DFT results

Within DFT-PBEsol, AgCo$_2$Zr$_2$ (Immm, no. 71) (+1.5% (001) biaxial strain, out-of-plane dimension fixed) is found to have a density of states N(E) averaged over approximately E$_F$ ± 0.2 eV of 0.861 states/eV per atom, a spin polarization near the Fermi level of -4.92 %, a highest spin moment of any atom of 0.359 Bohr magnetons, a total energy per atom referenced to zero strain of 7.383 meV/atom and an average in-plane stress (σ$_{xx}$ + σ$_{yy}$)/2 (tensile > 0) of 4.773 GPa. SnPb$_2$BaTe$_4$ (P4/mmm, no. 123) was studied in DFT-r2SCAN, where its E$_{form}$ equals -0.8 eV atom⁻¹. Within SevenNet-l3i5+D3(BJ) (machine-learned potential), GaLaCO (R-3m, no. 166) is found to have an E$_{form}$ of -1.3 eV atom⁻¹. Within DFT-HSE06, CuPtLa$_2$C (P4/mmm, no. 123) is found to have a density of states N(E) averaged over approximately E$_F$ ± 0.2 eV of 0.679 states/eV per atom. Within DFT-HSE06, AuLaBaTe$_3$ (Cmcm, no. 63) is found to have an a-axis length of 4.572 Å, a cell parameter along the b axis of 15.16 Å, a c of 11.80 Å, a crystal density of 6.947 g/cm^3 and a mean nearest-neighbor separation of 2.980 Å. Within DFT-r2SCAN, scandium(III) selenide (Pnma, no. 62) (+4.5% (001) biaxial strain, out-of-plane dimension fixed) (remark: without LO-TO splitting) is found to have a highest-frequency Γ mode without LO–TO splitting of 255 cm-1. Ir$_3$Cr (Pm-3m, no. 221) was studied in vdW-DF2 (remark: without LO-TO splitting), where its highest-frequency Γ mode without LO–TO splitting equals 155 cm-1. Sn$_2$InPdBa (I4mm, no. 107) was studied in DFT-r2SCAN, where its density of states N(E) averaged over approximately E$_F$ ± 0.2 eV equals 0.359 states/eV per atom, its unscreened plasma energy averaged over polarisation directions equals 3.983 eV, its basal-plane Drude plasma energy ħω_p equals 3.924 eV, its Drude plasma energy ħω_p along the c axis equals 4.099 eV, its product of resistivity and electron mean free path, averaged over directions equals 23.76 10⁻¹⁶ Ω m² and its basal-plane ρλ equals 24.43 10⁻¹⁶ Ω m².